DFT results

formula & system & theory & remark & result \\
\hline
Ir growth on Ir(211) by thermal ALD, half-cycle A: Ir(acac)(CO)$_{2}$, half-cycle B: N$_{2}$H$_{4}$ & doses: 10 Pa for 2 s then 100 Pa for 10 s, with 5 s purges, acac: acetylacetonate & a mean-field microkinetic model on rev-vdW-DF2 (worse than guessing on published processes) & this model missed its lab check; every site acts as a step edge in the model; the precursor already loosens a ligand as it lands; the model has no sink for the precursor's carbon, so any that stays limits growth; self-limited growth & net Ir growth per cycle (400 °C) 4.5 atoms/nm² \\
IrSi thermal ALD (Ir(C2H4)2Cp → SiH$_{4}$) on IrSi(011) (Si-terminated, b < a < c) & doses: 10 Pa for 2 s then 100 Pa for 10 s, with 5 s purges & a mean-field microkinetic model on optB88-vdW//rev-vdW-DF2 (worse than guessing on published processes) & this model missed its lab check; growth from the precursor alone may be false; the model has no sink for the precursor's carbon, so any that stays limits growth; self-limited growth, off the film's composition & net Ir growth per cycle (400 °C) 6.4 atoms/nm²; net Si growth per cycle (400 °C) 11 atoms/nm² \\